formula & space group & system & theory & γ_surf [J/m^2] \\
\hline
Hf3CN2 & I4/mmm & (001) surface, 13.8 Å film & PET-OMAD-S (machine-learned potential) & 1.23 \\